La21.1Al20.3O51.6N7 glass was studied in r2SCAN with HSE06's shift (remark: a learned potential made the glass), where its calculated Tauc optical gap equals 4.36 eV and its index of refraction at 633 nm equals 1.969. Within r2SCAN with HSE06's shift, amorphous Si71Ge17Al12 oxide (remark: a learned potential made the glass) is found to have a calculated Tauc optical gap of 5.98 eV and an index of refraction at 633 nm of 1.505. Within r2SCAN with HSE06's shift, IGTO glass (In:Sn:Ga = 47:39:14) (remark: a learned potential made the glass) is found to have an index of refraction at 633 nm of 2.081. Within r2SCAN meta-GGA, zinc tin tungsten oxide glass (Zn0.57Sn0.25W0.18O1.61) (remark: a learned potential made the glass) is found to have a static dielectric constant ε0 of 13.1. Se-As-In-Ag glass (21 at.% As, 17 at.% In and 5 at.% Ag, balance Se) was studied in r2SCAN with HSE06's shift (remark: a learned potential made the glass; this method failed a lab check: Tauc gap, between like materials), where its calculated Tauc optical gap equals 1.33 eV. Se-Ge-Te glass (31 at.% Ge and 21 at.% Te, balance Se) was studied in r2SCAN meta-GGA (remark: a learned potential made the glass), where its static dielectric constant ε0 equals 11.0. Within r2SCAN with HSE06's shift, Se-Te-Ge glass (39 at.% Te and 22 at.% Ge, balance Se) (remark: a learned potential made the glass; this method failed a lab check: Tauc gap, between like materials) is found to have a calculated Tauc optical gap of 0.992 eV. amorphous Si86Al14 oxynitride with 45% N was studied in r2SCAN meta-GGA (remark: a learned potential made the glass), where its static dielectric constant ε0 equals 5.98. Within r2SCAN meta-GGA, amorphous Nb53Ga33Ti14 oxide (remark: a learned potential made the glass) is found to have a static dielectric constant ε0 of 18.2. Within r2SCAN with HSE06's shift, S-Se-Ga-Si glass (29 at.% Se, 14 at.% Ga and 12 at.% Si, balance S) (remark: a learned potential made the glass) is found to have an index of refraction at 1550 nm of 2.230. Within r2SCAN+rVV10, Te-Ge-Se glass (30 at.% Ge and 25 at.% Se, balance Te) (remark: a learned potential made the glass) is found to have a ρ of 4.965 g cm⁻³, a Young's modulus of 18.5 GPa, an average coordination number of 2.66, a mean nearest-neighbour bond distance of 2.563 Å and an energy of formation from the elements of -0.0367 eV/atom. titanium lanthanum oxide glass (Ti0.54La0.46O1.77) was studied in r2SCAN meta-GGA (remark: a learned potential made the glass), where its static dielectric constant ε0 equals 24.7. Within r2SCAN+rVV10, tin aluminum zinc oxide glass (Sn0.38Al0.34Zn0.28O1.55) (remark: a learned potential made the glass) is found to have a ρ of 5.341 g cm⁻³, a Young's modulus of 125 GPa, a ⟨CN_cation⟩ of 4.97, a mean nearest-neighbour bond distance of 1.969 Å and an energy of formation from the elements of -2.20 eV/atom. Within r2SCAN+rVV10, IGO glass (In:Ga = 78:22) (remark: a learned potential made the glass) is found to have a ρ of 6.583 g cm⁻³, a Young's modulus of 107 GPa, a ⟨CN_cation⟩ of 5.46, a mean nearest-neighbour bond distance of 2.115 Å and an energy of formation from the elements of -1.82 eV/atom. Within r2SCAN with HSE06's shift, aluminum lanthanum tantalum oxide glass (Al0.49La0.36Ta0.15O1.65) (remark: a learned potential made the glass) is found to have a calculated Tauc optical gap of 5.33 eV and an index of refraction at 633 nm of 1.914. Within r2SCAN with HSE06's shift, 40.6ZnO-29.2SnO$_2$-26HfO$_2$-4.2In$_2$O$_3$ glass (mol%) (remark: a learned potential made the glass) is found to have an index of refraction at 633 nm of 2.032. Within r2SCAN+rVV10, amorphous Ge20S42Te38 (remark: a learned potential made the glass) is found to have a ρ of 4.045 g cm⁻³, a Young's modulus of 16.5 GPa, an average coordination number of 2.45, a mean nearest-neighbour bond distance of 2.418 Å and an energy of formation from the elements of -0.118 eV/atom. Within r2SCAN+rVV10, tin aluminum indium oxide glass (Sn0.63Al0.27In0.1O1.815) (remark: a learned potential made the glass) is found to have a ρ of 5.917 g cm⁻³, a Young's modulus of 132 GPa, a ⟨CN_cation⟩ of 5.58, a mean nearest-neighbour bond distance of 2.022 Å and an energy of formation from the elements of -2.09 eV/atom. Within r2SCAN meta-GGA, Se-Te-Ga-In glass (14 at.% Te, 13 at.% Ga and 9 at.% In, balance Se) (remark: a learned potential made the glass) is found to have a static dielectric constant ε0 of 15.1. Within r2SCAN+rVV10, amorphous In77Ga16Sn7 oxide (remark: a learned potential made the glass) is found to have a ρ of 6.629 g cm⁻³, a Young's modulus of 107 GPa, a ⟨CN_cation⟩ of 5.49, a mean nearest-neighbour bond distance of 2.121 Å and an energy of formation from the elements of -1.82 eV/atom. Within r2SCAN meta-GGA, amorphous Si0.63Al0.37OxNy (N/(N+O) = 0.45) (remark: a learned potential made the glass) is found to have a static dielectric constant ε0 of 7.30. Within r2SCAN meta-GGA, amorphous In71Ge29 oxide (remark: a learned potential made the glass) is found to have a static dielectric constant ε0 of 13.8. Within r2SCAN with HSE06's shift, lanthanum hafnium silicon oxide glass (La0.46Hf0.36Si0.18O1.77) (remark: a learned potential made the glass) is found to have a calculated Tauc optical gap of 5.52 eV and an index of refraction at 633 nm of 1.979. Si22.2Al10.7Sr5.4O53.7N8 glass was studied in HSE06 hybrid DFT (remark: a learned potential made the glass), where its calculated electronic band gap taking tail states into account equals 5.06 eV. Within HSE06 hybrid DFT, silicon scandium aluminum oxide glass (Si0.57Sc0.29Al0.14O1.785) (remark: a learned potential made the glass) is found to have a calculated electronic band gap taking tail states into account of 5.55 eV. Within r2SCAN meta-GGA, zirconium lanthanum hafnium oxide glass (Zr0.54La0.31Hf0.15O1.845) (remark: a learned potential made the glass) is found to have a static dielectric constant ε0 of 23.9. Se-Ga-As glass (30 at.% Ga and 11 at.% As, balance Se) was studied in r2SCAN+rVV10 (remark: a learned potential made the glass), where its ρ equals 4.669 g cm⁻³, its Young's modulus equals 30.8 GPa, its average coordination number equals 3.01, its mean nearest-neighbour bond distance equals 2.439 Å and its energy of formation from the elements equals -0.453 eV/atom. Within r2SCAN with HSE06's shift, aluminum yttrium zirconium oxide glass (Al0.36Y0.34Zr0.3O1.65) (remark: a learned potential made the glass) is found to have a calculated Tauc optical gap of 5.46 eV and an index of refraction at 633 nm of 1.950. amorphous Al82Si18 oxynitride with 25% N was studied in r2SCAN meta-GGA (remark: a learned potential made the glass), where its static dielectric constant ε0 equals 8.55. amorphous Hf50Al36Si14 oxide was studied in r2SCAN+rVV10 (remark: a learned potential made the glass), where its ρ equals 6.567 g cm⁻³, its Young's modulus equals 144 GPa, its ⟨CN_cation⟩ equals 5.46, its mean nearest-neighbour bond distance equals 1.969 Å and its energy of formation from the elements equals -3.43 eV/atom. amorphous Sn39In34W15Zr12 oxide was studied in r2SCAN+rVV10 (remark: a learned potential made the glass), where its ρ equals 6.582 g cm⁻³, its Young's modulus equals 102 GPa, its ⟨CN_cation⟩ equals 5.83, its mean nearest-neighbour bond distance equals 2.081 Å and its energy of formation from the elements equals -2.08 eV/atom. Si26Ta6.1Y4O44.7N19.2 glass was studied in r2SCAN meta-GGA (remark: a learned potential made the glass), where its form. energy equals -2.361 eV/atom.